* cubic Hg1 Mg3 S4 in P-43m, at 2 gigapascals: LDA calculated smallest direct gap 1.862 eV
* monoclinic Ge2 S2 Se1 Te1 in Cm: LDA highest zone-centre vibration of the computed cell 394.5 cm⁻¹
* rhombohedral Al3 As1 B1 Sb3 in R3m: r²SCAN (remark: doubtful: the gap is so narrow that the bands may be crossed or inverted) calculated smallest direct gap 0.048 eV
* L12 Fe3Ga: HISS calculated band gap 0.0 eV
* tetragonal Co1 P2 Rh1 Y1 in I-4m2: r²SCAN (remark: not the ground state) net magnetic moment 0.3 μB per atom
* zinc-blende AlAs in F-43m, +3% shear strain between [001] and [110]: PET-MAD-S 1.6 (machine-learned potential) energy relative to the unstrained cell 3.326 meV/atom, shear stress 1.564 GPa
* Al2SnSe in I-42d, on the lattice of Al2SnTe: HSE12s calculated smallest direct gap 0.877 eV
* rhombohedral Pb1 S1 Se1 Sn1 in R3m, -0.8% [1-100] uniaxial strain: HSE06 calculated smallest direct gap 0.345 eV
* tetragonal Mg1 N4 Zr3 in I4/mmm: GGA-PBEsol calculated band gap 0.0 eV
* ScTlSnBr6 in P312, +1.5% uniaxial strain along [1-100], other dimensions held: SCAN0 calculated band gap 4.5 eV
* tetragonal Au1 Cd1 Cs2 I1 in P4/nmm, at 4 gigapascals: HSEsol+SOC volume 34 Å³ per atom
* tetragonal tin carbide (SnC) in P4_2/mnm: HSE06 calculated smallest direct gap 1.856 eV